Simulation summary

Ba2AgAsO6 (I4/m), with the lattice vectors of Ba2AgSbO6 by HSE06 => mean distance to the nearest neighbour 2.082 Å, mean distance from the As site to its 6 nearest neighbours 1.892 Å
ordered In0.25Al0.75Sb0.25As0.75 (P3m1), +3% biaxial strain in (10-10), no Poisson relaxation by HSE06 => mean distance to the nearest neighbour 2.555 Å, shortest distance from Al to its first shell of neighbours 2.519 Å, longest distance from Al to its first shell of neighbours 2.654 Å
delafossite CuTaN2, with the lattice vectors of NaTaN2 by r2SCAN => mean distance to the nearest neighbour 2.207 Å, mean distance from the Cu site to its 6 nearest neighbours 2.485 Å
c-BP, under +3% shear between [001] and [110] by r2SCAN => mean distance to the nearest neighbour 1.944 Å, shortest distance from P to its first shell of neighbours 1.944 Å, longest distance from P to its first shell of neighbours 1.982 Å
Sc2MoAl2Ga (C2/m), under +5.4% shear between [010] and [100] by r2SCAN => mean distance to the nearest neighbour 2.761 Å, shortest distance from Sc to its first shell of neighbours 3.030 Å, longest distance from Sc to its first shell of neighbours 3.398 Å
ordered In0.25Ga0.75P0.75Sb0.25 (Pm), under +2.25% shear between [010] and [100] by HSE06 => mean distance to the nearest neighbour 2.427 Å, shortest distance from Ga to its first shell of neighbours 2.355 Å, longest distance from Ga to its first shell of neighbours 2.590 Å
Ti2FeIr2PdAl2 (P-4m2), +2% biaxial strain in (001), no Poisson relaxation by r2SCAN => mean distance to the nearest neighbour 2.638 Å, shortest distance from Ti to its first shell of neighbours 2.612 Å, longest distance from Ti to its first shell of neighbours 3.263 Å
TiO2 (Pca21), with the lattice vectors of HfO2 by r2SCAN (remark: doubtful: two programs disagree under PBEsol) => mean distance to the nearest neighbour 1.871 Å, mean distance from the Ti site to its 7 nearest neighbours 2.148 Å
Mg2CdZnO4 (P-4m2), +3% biaxial strain in the (001) plane, other dimensions held by r2SCAN => mean distance to the nearest neighbour 2.044 Å, shortest distance from Zn to its first shell of neighbours 2.027 Å, longest distance from Zn to its first shell of neighbours 2.027 Å
ordered Ga0.5Al0.5BP2 (Amm2), -3% biaxial strain in (001), no Poisson relaxation by HSE06 => mean distance to the nearest neighbour 2.067 Å, shortest distance from P to its first shell of neighbours 1.999 Å, longest distance from P to its first shell of neighbours 2.275 Å
L12 TaRh3 (Pm-3m), under +6.75% shear between [110] and [001] by r2SCAN => mean distance to the nearest neighbour 2.667 Å, shortest distance from Ta to its first shell of neighbours 2.667 Å, longest distance from Ta to its first shell of neighbours 2.798 Å
SrIn2Se4 (I422), with the lattice vectors of CaIn2Se4 by r2SCAN => mean distance to the nearest neighbour 2.693 Å, mean distance from the Sr site to its 8 nearest neighbours 3.261 Å
In5AlAs2Sb4 (P3m1), with the lattice vectors of Ga5AlAs2Sb4 by r2SCAN => mean distance to the nearest neighbour 2.568 Å, mean distance from the In site to its 4 nearest neighbours 2.609 Å
Ca2TaNO3 (Cmcm), with the lattice vectors of Sr2TaNO3 by HSE06 => mean distance to the nearest neighbour 2.134 Å, mean distance from the Ca site to its 8 nearest neighbours 2.687 Å
Mg3Pd6Ag2Au (C2/m), +1.6% biaxial strain in (001), no Poisson relaxation by r2SCAN => mean distance to the nearest neighbour 2.779 Å, shortest distance from Ag to its first shell of neighbours 2.773 Å, longest distance from Ag to its first shell of neighbours 2.973 Å
CsKPdH2 (I4mm), with the lattice vectors of RbKPdH2 by r2SCAN => mean distance to the nearest neighbour 2.151 Å, mean distance from the Cs site to its 5 nearest neighbours 2.950 Å
Be2SbN3 (Cmc21), on the lattice of Be2PN3 by r2SCAN => mean distance to the nearest neighbour 1.671 Å
RbZnSb (P63/mmc), with the lattice vectors of KZnSb by HSE06 => mean distance to the nearest neighbour 2.997 Å, mean distance from the Rb site to its 12 nearest neighbours 3.741 Å
La2AlTe (Cmcm), with the lattice vectors of La2InTe by r2SCAN => mean distance to the nearest neighbour 3.159 Å, mean distance from the Al site to its 9 nearest neighbours 3.274 Å
AgInGeSe4 (I-4), +1.5% strain along the [001] axis, no transverse cell relaxation by HSE06 => mean distance to the nearest neighbour 2.457 Å, shortest distance from Se to its first shell of neighbours 2.379 Å, longest distance from Se to its first shell of neighbours 2.688 Å
LaLiSTe (R-3m), +1.5% biaxial strain in (10-10), no Poisson relaxation by HSE06 => mean distance to the nearest neighbour 2.850 Å, shortest distance from Te to its first shell of neighbours 2.865 Å, longest distance from Te to its first shell of neighbours 2.879 Å
LaScCu2O2Te2 (P4mm), with the lattice vectors of YScCu2O2Te2 by PBEsol => mean distance to the nearest neighbour 2.380 Å, mean distance from the La site to its 4 nearest neighbours 2.341 Å
YPd2As2 (P-3m1), with the lattice vectors of YCu2As2 by r2SCAN => mean distance to the nearest neighbour 2.540 Å, mean distance from the Pd site to its 4 nearest neighbours 2.469 Å
B3P2Sb (P3m1), +1.5% biaxial strain in (0001), no Poisson relaxation by r2SCAN => mean distance to the nearest neighbour 2.006 Å, shortest distance from Sb to its first shell of neighbours 2.169 Å, longest distance from Sb to its first shell of neighbours 2.302 Å
BeHgS2 (Cm), +1.5% biaxial strain in (001), no Poisson relaxation by r2SCAN => mean distance to the nearest neighbour 2.237 Å, shortest distance from Hg to its first shell of neighbours 2.532 Å, longest distance from Hg to its first shell of neighbours 2.588 Å
Al4NSb3 (I-42m), +4.5% strain along the [110] axis, no transverse cell relaxation by r2SCAN => mean distance to the nearest neighbour 2.246 Å, shortest distance from Al to its first shell of neighbours 1.973 Å, longest distance from Al to its first shell of neighbours 1.985 Å
CaO2 (Cmcm), on the lattice of SrO2 by PBEsol => mean distance to the nearest neighbour 1.803 Å, mean distance from the Ca site to its 8 nearest neighbours 2.515 Å
AlSc2In (Cmcm), on the lattice of MgSc2In by r2SCAN => mean distance to the nearest neighbour 3.066 Å, mean distance from the Al site to its 12 nearest neighbours 3.176 Å
double perovskite LiLa2NbO6, under +4.5% shear between [001] and [010] by HSE06 => mean distance to the nearest neighbour 2.075 Å, shortest distance from Li to its first shell of neighbours 2.145 Å, longest distance from Li to its first shell of neighbours 2.260 Å
Zr2Cu3In2 (R-3m), with the lattice vectors of Zr2Ir3In2 by r2SCAN => mean distance to the nearest neighbour 2.752 Å, mean distance from the Cu site to its first shell of neighbours 2.928 Å
BaBiAs (P21/m), with the lattice vectors of BaSbAs by r2SCAN => mean distance to the nearest neighbour 2.995 Å, mean distance from the Bi site to its 2 nearest neighbours 3.042 Å
LaCoSi (P4/nmm), on the lattice of YCoSi by PBEsol => mean distance to the nearest neighbour 2.498 Å, mean distance from the La site to its 8 nearest neighbours 2.967 Å